compound & case & method & remark & result \\
\hline
amorphous Al$_{2}$O$_{3}$ with 7.2 OH per 100 Å² of surface & reaction O-H* + InCp → O-In* + CpH (InCp = (cyclopentadienyl)indium) at a full inhibitor layer of (dimethylamino)trimethylsilane (bound by SiMe3(NMe2) + H* → SiC3H9* + C2H7N; 2.7 per nm²), A = 1.11 nm², P = 10 Pa & transition-state theory on rev-vdW-DF2//r2SCAN+rVV10 & not checked against measurements; one patch of a glass that a learned potential made; the slab has a lower form; with estimated vibrations & Arrhenius activation energy E$_{a}$ with the adsorbed state as initial state, T = 250 °C 0.82 eV; log10 of the rate constant from the adsorbed state in s⁻¹ at 250 °C 4.5; log10 of the back-reaction rate constant in s⁻¹ at 250 °C 3.9; log10 of the reactive sticking coefficient at 250 °C -8.2 \\
bare W(110) & reaction HfCp(NMe2)3 → C11H22HfN3* + H* (by C-H scission; HfCp(NMe2)3 = (cyclopentadienyl)tris(dimethylamido)hafnium) at a full inhibitor layer of benzenethiol (bound by PhSH → C6H5S* + ½ H2; 2.0 per nm²), less one molecule per cell,, 1.48 nm² cell, gas at 10 Pa & transition-state theory on rev-vdW-DF2//r2SCAN+rVV10 & not checked against measurements; with estimated vibrations & Arrhenius activation energy E$_{a}$ with the adsorbed state as initial state, T = 250 °C 0.50 eV; log10 of the rate constant from the adsorbed state in s⁻¹ at 250 °C 8.3; log10 of the back-reaction rate constant in s⁻¹ at 250 °C 1.6; log10 of the reactive sticking coefficient at 250 °C 0.0 \\
amorphous SiO$_{2}$ with 4.1 OH per 100 Å² of surface & reaction [C6H5O]* + MoO2Cl2 → Cl* + [C6H5O]MoO2Cl at a full inhibitor layer of phenol (bound by phenol + OH* → C6H5O* + H2O; 4.1 per nm²), A = 1.45 nm², P = 10 Pa & transition-state theory on optB88-vdW//r2SCAN+rVV10 & not checked against measurements; one patch of a glass that a learned potential made; the slab has a lower form; with estimated vibrations & Arrhenius activation energy E$_{a}$ with the adsorbed state as initial state, T = 400 °C 2.21 eV; log10 of the rate constant from the adsorbed state in s⁻¹ at 400 °C -4.1; log10 of the back-reaction rate constant in s⁻¹ at 400 °C 4.4; log10 of the first-order rate constant for desorption of the gaseous product in s⁻¹ at 400 °C 12.6; log10 of the reactive sticking coefficient at 400 °C -17.1 \\
bare CoSi$_{2}$(111) slab with a Si-Co-Si top trilayer & reaction MoO2Cl2 → MoO2Cl* + Cl* at a full inhibitor layer of butanethiol (bound by BuSH → C4H9S* + H*; 3.6 per nm²), less one molecule per cell,, A = 1.10 nm², P = 10 Pa & transition-state theory on r2SCAN+rVV10 & not checked against measurements; with estimated vibrations & Arrhenius activation energy E$_{a}$ with the adsorbed state as initial state, T = 400 °C 0.34 eV; log10 of the forward prefactor in s⁻¹ at 400 °C, with the adsorbed state as the initial state 13.2; log10 of the rate constant from the adsorbed state in s⁻¹ at 400 °C 10.7; log10 of the back-reaction rate constant in s⁻¹ at 400 °C 11.8; base-10 logarithm of the per-site forward rate in s⁻¹ at 400 °C, assuming no reverse reaction 4.2 \\